DFT results

r²SCAN+rVV10 run on amorphous Si36.2Mg5.4O19.9N38.6 (remark: a learned potential made the glass; this method failed its lab check; its conductivities tend to be low) finished: Allen–Feldman thermal conductivity κAF at room temperature = 1.25 W/(m K), thermal diffusivity D at room temperature = 0.602 mm²/s
r²SCAN+rVV10 run on amorphous Si28.3Mg12.1O41.1N18.5 (remark: a learned potential made the glass; this method failed its lab check; its conductivities tend to be low) finished: Allen–Feldman thermal conductivity κAF at room temperature = 1.11 W/(m K), thermal diffusivity D at room temperature = 0.523 mm²/s
r²SCAN+rVV10 run on amorphous germanium-silicon-tellurium (20 at.% Ge, 22 at.% Si and 58 at.% Te) (remark: a learned potential made the glass; this method failed its lab check; its conductivities tend to be low) finished: Allen–Feldman thermal conductivity κAF at room temperature = 0.130 W/(m K), thermal diffusivity D at room temperature = 0.111 mm²/s
r²SCAN+rVV10 run on amorphous Si76N24 at 2.488 g/cm³ (remark: a learned potential made the glass; this method failed its lab check; its conductivities tend to be low) finished: Allen–Feldman thermal conductivity κAF at room temperature = 0.820 W/(m K), thermal diffusivity D at room temperature = 0.457 mm²/s
r²SCAN+rVV10 run on amorphous germanium-arsenic-tellurium-sulfur (24 at.% Ge, 15 at.% As, 29 at.% Te and 32 at.% S) (remark: a learned potential made the glass; this method failed its lab check; its conductivities tend to be low) finished: Allen–Feldman thermal conductivity κAF at room temperature = 0.143 W/(m K), thermal diffusivity D at room temperature = 0.111 mm²/s
r²SCAN+rVV10 run on amorphous Si59Al30Zr11 oxynitride with 34% N (remark: a learned potential made the glass; this method failed its lab check; its conductivities tend to be low) finished: Allen–Feldman thermal conductivity κAF at room temperature = 1.06 W/(m K), thermal diffusivity D at room temperature = 0.501 mm²/s
r²SCAN+rVV10 run on amorphous Ge/B-doped Al2O3 (13 cation % Ge and 10 cation % B) (remark: a learned potential made the glass; this method failed its lab check; its conductivities tend to be low) finished: Allen–Feldman thermal conductivity κAF at room temperature = 1.28 W/(m K), thermal diffusivity D at room temperature = 0.522 mm²/s
r²SCAN+rVV10 run on amorphous La21.3Al17.1Hf4.3O39.5N17.8 (remark: a learned potential made the glass; this method failed its lab check; its conductivities tend to be low) finished: Allen–Feldman thermal conductivity κAF at room temperature = 0.737 W/(m K), thermal diffusivity D at room temperature = 0.348 mm²/s